First-principles data

Formula, Symmetry, System, Theory, Remark, Result
Bi₂CaPb, P4/mmm, "Ag-for-Pb substitution, x_Ag = 12.5%", GGA-PBEsol, -, mean density of states in a window of roughly ±0.4 eV centred on EF 0.478 states/eV per atom
CHf₃N₂, P2/m, "O-for-N substitution (site 1 of 3), 1 in every 8 substituted", GGA-PBE, -, mean density of states in a window of roughly ±0.4 eV centred on EF 0.262 states/eV per atom
HfNW, P31m, -, rev-vdW-DF2, -, mean density of states in a window of roughly ±0.4 eV centred on EF 0.310 states/eV per atom
rock-salt nickel(II) oxide, -, "Al-for-Ni substitution, x_Al = 6.25%", GGA-PBEsol, "not the ground state; doubtful: the cells may be in different spin or electronic states, so their differences needn't come from the stated change", mean density of states in a window of roughly ±0.4 eV centred on EF 0.848 states/eV per atom; spin polarization P close to the Fermi level -25.43 %; net spin magnetization integrated over the cell 15.24 Bohr magnetons; largest atomic spin magnetic moment 1.386 Bohr magnetons
Al₃Cu₂, P3̄m1, -, MS2, -, mean density of states in a window of roughly ±0.4 eV centred on EF 0.265 states/eV per atom
CPb₂Se₂, I4̄m2, -, revPBE+D3(BJ), -, mean density of states in a window of roughly ±0.4 eV centred on EF 0.225 states/eV per atom
Al₅As₃GaN₃, P3m1, "neutral native N interstitial, 48 atoms per supercell", GGA-PBEsol, -, mean density of states in a window of roughly ±0.4 eV centred on EF 0.143 states/eV per atom
Pt5AgCu3Al3, P2/m, -, SCAN, -, mean density of states in a window of roughly ±0.4 eV centred on EF 0.211 states/eV per atom
Li₃Te₃Tl, Pm3̄m, "Hg-for-Tl substitution, 1 in every 4 substituted", r²SCAN, "doubtful: the average over energy may be far from the value at the Fermi level itself, and can even change the other way", mean density of states in a window of roughly ±0.4 eV centred on EF 0.359 states/eV per atom
Al₄Cu, Immm, "neutral vacant Al site (next to 11 Al and 1 Cu), 35 atoms per supercell", optB88-vdW, -, mean density of states in a window of roughly ±0.4 eV centred on EF 0.380 states/eV per atom
Pd₄S₅Se₃, R3, "I-for-S substitution (site 3 of 3), x_I = 20%", GGA-PBE, -, mean density of states in a window of roughly ±0.4 eV centred on EF 0.614 states/eV per atom
TaNbAl6, C2/m, "neutral Al vacancy (next to 8 Al, 2 Nb and 2 Ta), 24-atom cell", GGA-PBE, -, mean density of states in a window of roughly ±0.4 eV centred on EF 0.361 states/eV per atom
fcc platinum, -, "substitutional Cu, 1 in every 27 substituted", r2SCAN+SOC, -, mean density of states in a window of roughly ±0.4 eV centred on EF 1.248 states/eV per atom
AlMg₃Pt₂, Fd3̄m, -, r²SCAN, -, mean density of states in a window of roughly ±0.4 eV centred on EF 0.354 states/eV per atom
C15 Al₂Sc, Fd3̄m, "Ti-for-Sc substitution, 1 in every 8 substituted", GGA-PBEsol, -, mean density of states in a window of roughly ±0.4 eV centred on EF 0.537 states/eV per atom
Sb4P3Cl3, Pm, "S substituting for Cl (site 6 of 6), 16.7% S", vdW-DF-cx, -, mean density of states in a window of roughly ±0.4 eV centred on EF 0.180 states/eV per atom